Simulation summary

r2SCAN on r2SCAN+rVV10 geometries predicts that intact adsorbed iPrOH on clean Ru(0001) (adsorbate coverage of 0.99 per nm²) has a work function of the adsorbate-covered surface of 4.06 eV.
r2SCAN on r2SCAN+rVV10 geometries gives reacted AlHMe2 (split into CH3Al (on Ir), H (on Ir) and CH3 (on Ir)) on clean Ir(111) (adsorbate coverage of 0.98 per nm²) (remark: other products may be lower) a work function of the adsorbate-covered surface of 5.01 eV.
r2SCAN on r2SCAN+rVV10 geometries predicts that intact adsorbed O2 on TiN(111) with a mixed O/OH termination (O:OH = 2:1) filling all sites of the next N layer (adsorbate coverage of 1.08 per nm²) (remark: an idealized termination; at best metastable, as a reacted form is lower; a bond of the surface opens) has a work function of the adsorbate-covered surface of 4.68 eV.
r2SCAN on r2SCAN+rVV10 geometries gives the adsorbed product of the step W(CO)5* → W(CO)4* + CO* (earlier: W(CO)6 dissociates at its bond to CO) on bare Rh(111) (coverage 1.01 per nm²) (remark: the product may have lower forms) a work function of the adsorbate-covered surface of 5.72 eV.
r2SCAN on r2SCAN+rVV10 geometries predicts that reacted ClF3 (split into Cl (on Mo) and 3 × F (on Mo)) on clean Mo(110) (adsorbate coverage of 0.89 per nm²) (remark: other products may be lower) has a work function of the adsorbate-covered surface of 4.60 eV.
r2SCAN on r2SCAN+rVV10 geometries gives intact adsorbed EtSH on clean W(110) (adsorbate coverage of 0.88 per nm²) (remark: at best metastable, as a reacted form is lower) a work function of the adsorbate-covered surface of 3.92 eV.
r2SCAN on r2SCAN+rVV10 geometries predicts that reacted SO2Cl2 (split into O2S (on Cu) and 2 × Cl (on Cu)) on clean Cu(111) (adsorbate coverage of 1.14 per nm²) (remark: other products may be lower) has a work function of the adsorbate-covered surface of 4.80 eV.
r2SCAN on r2SCAN+rVV10 geometries predicts that reacted Si2H6 (split into 2 × SiH3 (on Si and Ti)) on bare C54-TiSi2(001) (coverage 0.64 per nm²) (remark: the thin slab distorts; the surface is metastable, as it has a lower form; other products may be lower) has a work function of the adsorbate-covered surface of 3.97 eV.
r2SCAN on r2SCAN+rVV10 geometries predicts that intact adsorbed EtCOOH on bare RuAl(110) (coverage 1.00 per nm²) has a work function of the adsorbate-covered surface of 3.98 eV.
r2SCAN on r2SCAN+rVV10 geometries predicts that intact adsorbed tBuNH2 on bare NiAl (110) substrate (adsorbate coverage of 1.08 per nm²) has a work function of the adsorbate-covered surface of 3.52 eV.
r2SCAN on r2SCAN+rVV10 geometries predicts that intact adsorbed MeNH2 on adsorbate-free (111) surface of CoSi₂ with Si/Co/Si as its top three atomic layers (adsorbate coverage of 0.91 per nm²) has a work function of the adsorbate-covered surface of 4.11 eV.
r2SCAN on r2SCAN+rVV10 geometries gives reacted Mo(CO)6 (split into C5MoO5 (on Ni and Si) and CO (on Ni)) on clean NiSi(010) (Pnma setting, b the shortest axis) (adsorbate coverage of 0.89 per nm²) (remark: the thin slab distorts; the surface is metastable, as it has a lower form; other products may be lower) a work function of the adsorbate-covered surface of 4.96 eV.
r2SCAN on r2SCAN+rVV10 geometries gives intact adsorbed iPrOH on clean Co(0001) (adsorbate coverage of 1.19 per nm²) a work function of the adsorbate-covered surface of 3.89 eV.
r2SCAN on r2SCAN+rVV10 geometries gives reacted HBr (split into Br (on Ta) and H (on Ta)) on bare, distorted (100) surface of cubic TaN (adsorbate coverage of 0.65 per nm²) (remark: the thin slab distorts; the surface is metastable, as it has a lower form; other products may be lower) a work function of the adsorbate-covered surface of 3.95 eV.